crystal & symmetry & case & theory & remark & mean electron mass [m_e] \\
\hline
Ta₂SrO₆ & P-31m & +2.4% biaxial strain in the (10-10) plane & GLLB-SC & doubtful & 2.03 \\
Pb3Hg2ZnTe6 & Cm & - & PBEsol & - & 0.32 \\